* α-quartz SiO$_{2}$ in P3$_{2}$21, #154, carbon in an interstitial position, charge 0: DFT (r2SCAN) Q_O (Bader, single atom at r = 0.6 Å from the defect centre) -1.09 e, 2-atom average of the Si net atomic charge (Bader) at 2.2 Å from the defect center 3.11 e, 2-atom average of the O net atomic charge (Bader) at 2.8 Å from the defect center -1.62 e, Q_O (Bader, single atom at r = 2.9 Å from the defect centre) -1.61 e, Q_O (Bader, single atom at r = 3.0 Å from the defect centre) -1.61 e, 2-atom average of the O net atomic charge (Bader) at 3.1 Å from the defect center -1.61 e